{"compound": "MgS", "space_group": "P42/mnm", "lab value": "MgS (Fm-3m): density = 2.7 g/cm³", "method": "HSE06", "ρ_calc [g/cc]": 1.980, "mean distance to the closest neighbouring atom [angstrom]": 2.431, "a [angstrom]": 6.829, "unit cell dimension c [angstrom]": 4.055, "⟨d⟩ from the S site to its 4 NNs [angstrom]": 2.450}
{"compound": "Sc2AlIn", "space_group": "Fm-3m", "method": "BEEF-vdW", "remark": "without LO-TO splitting", "highest phonon wavenumber at q = 0 (without LO–TO splitting) [cm⁻¹]": 242}